{"compound": "ordered InP0.2As0.8", "space_group": "#160", "method": "r2SCAN", "remark": "doubtful: the gap is so narrow that the bands may be inverted", "effective mass of electrons [m0]": 0.02}
{"compound": "Ta4NbVC2N4", "space_group": "#156", "method": "PBEsol", "remark": "doubtful: it includes the strain energy of another functional's geometry", "E_f [eV per atom]": -0.96}